At the r²SCAN level, Sr2Pt2Cd (space group Immm) shows an interband imaginary permittivity ε″ at 0.5 eV of 18, an interband imaginary permittivity ε″ at 0.75 eV of 26, an interband imaginary permittivity ε″ at 1 eV of 22, an interband imaginary permittivity ε″ at 1.25 eV of 13, an interband imaginary permittivity ε″ at 1.5 eV of 11 and an interband imaginary permittivity ε″ at 2 eV of 10.
At the r²SCAN level, Ag4As (space group I4/m) shows an interband imaginary permittivity ε″ at 0.5 eV of 22, an interband imaginary permittivity ε″ at 0.75 eV of 32, an interband imaginary permittivity ε″ at 1 eV of 45, an interband imaginary permittivity ε″ at 1.25 eV of 33, an interband imaginary permittivity ε″ at 1.5 eV of 26 and an interband imaginary permittivity ε″ at 2 eV of 20.
At the r²SCAN level, Pt2Ag4Au3 (space group C2/m) shows an interband imaginary permittivity ε″ at 0.5 eV of 77, an interband imaginary permittivity ε″ at 0.75 eV of 31, an interband imaginary permittivity ε″ at 1 eV of 19, an interband imaginary permittivity ε″ at 1.25 eV of 22, an interband imaginary permittivity ε″ at 1.5 eV of 20 and an interband imaginary permittivity ε″ at 2 eV of 14.
According to r²SCAN, FeOsSc (space group Imma, no. 74) has an interband imaginary permittivity ε″ at 3 eV of 17 and an interband imaginary permittivity ε″ at 5 eV of 9.7.
According to r²SCAN, Rh3SnB (space group P4/mbm) has an interband imaginary permittivity ε″ at 0.5 eV of 33, an interband imaginary permittivity ε″ at 0.75 eV of 30, an interband imaginary permittivity ε″ at 1 eV of 32, an interband imaginary permittivity ε″ at 1.25 eV of 24, an interband imaginary permittivity ε″ at 1.5 eV of 30 and an interband imaginary permittivity ε″ at 2 eV of 30.
At the r²SCAN level, Mg2Sr Laves phase shows an interband imaginary permittivity ε″ at 0.5 eV of 80, an interband imaginary permittivity ε″ at 0.75 eV of 58, an interband imaginary permittivity ε″ at 1 eV of 45, an interband imaginary permittivity ε″ at 1.25 eV of 24, an interband imaginary permittivity ε″ at 1.5 eV of 14 and an interband imaginary permittivity ε″ at 2 eV of 5.5.
According to r²SCAN, Ca2LaSi4 (space group Immm, no. 71) has an interband imaginary permittivity ε″ at 0.5 eV of 27, an interband imaginary permittivity ε″ at 0.75 eV of 28, an interband imaginary permittivity ε″ at 1 eV of 27, an interband imaginary permittivity ε″ at 1.25 eV of 19, an interband imaginary permittivity ε″ at 1.5 eV of 12 and an interband imaginary permittivity ε″ at 2 eV of 9.0.
According to r²SCAN, MgScHfS4 (space group Imma) has an interband imaginary permittivity ε″ at 0.5 eV of 2.3, an interband imaginary permittivity ε″ at 0.75 eV of 3.0, an interband imaginary permittivity ε″ at 1 eV of 2.1, an interband imaginary permittivity ε″ at 1.25 eV of 0.79, an interband imaginary permittivity ε″ at 1.5 eV of 0.24 and an interband imaginary permittivity ε″ at 2 eV of 0.27.
At the r²SCAN+rVV10 level, Ge2SeTe3Y6 (space group C2/m, no. 12) shows an interband imaginary permittivity ε″ at 3 eV of 7.1 and an interband imaginary permittivity ε″ at 5 eV of 9.4.
At the r²SCAN level, C3ScW2Y (space group Cm, no. 8) shows an interband imaginary permittivity ε″ at 3 eV of 10 and an interband imaginary permittivity ε″ at 5 eV of 8.5.
At the r²SCAN level, CaCu4Ga6 (space group P-6m2, no. 187) shows an interband imaginary permittivity ε″ at 3 eV of 13 and an interband imaginary permittivity ε″ at 5 eV of 5.9.
At the r²SCAN level, AuZn7 (space group Fm-3m) shows an interband imaginary permittivity ε″ at 0.5 eV of 136, an interband imaginary permittivity ε″ at 0.75 eV of 85, an interband imaginary permittivity ε″ at 1 eV of 57, an interband imaginary permittivity ε″ at 1.25 eV of 30, an interband imaginary permittivity ε″ at 1.5 eV of 18 and an interband imaginary permittivity ε″ at 2 eV of 8.9.
At the r²SCAN level, RhTiZn (space group P-3m1, no. 164) shows an interband imaginary permittivity ε″ at 3 eV of 17 and an interband imaginary permittivity ε″ at 5 eV of 11.
According to r²SCAN, Au2Mg5Pd (space group Pbam, no. 55) has an interband imaginary permittivity ε″ at 3 eV of 5.6 and an interband imaginary permittivity ε″ at 5 eV of 2.9.
According to r²SCAN, HfRhSc (space group P4/nmm, no. 129) has an interband imaginary permittivity ε″ at 3 eV of 14 and an interband imaginary permittivity ε″ at 5 eV of 10.
At the r²SCAN level, MgPd6Sc5 (space group Immm, no. 71) shows an interband imaginary permittivity ε″ at 3 eV of 5.2 and an interband imaginary permittivity ε″ at 5 eV of 13.